| crystal | space group | theory | N(EF) [per eV per atom] |
|---|---|---|---|
| In4PtRhBa2 | No. 38 | r²SCAN | 0.45 |
| CaAlSi2 | P-3m1 | r²SCAN | 0.16 |
| Cr3V2Si3 | No. 72 | r²SCAN | 0.58 |
| Ga2Ag13 | No. 2 | r²SCAN | 0.26 |